{"formula": "Ba2LuO3F", "sg": "P4/nmm, no. 129", "xc": "SevenNet-l3i5+D3(BJ) (machine-learned potential)", "remark": "without LO-TO splitting", "highest zone-center phonon frequency [cm⁻¹]": 571}